Simulation summary

1. CoPd2Cu intermetallic (R3m, no. 160): r2SCAN net magnetic moment 0.6 μB per atom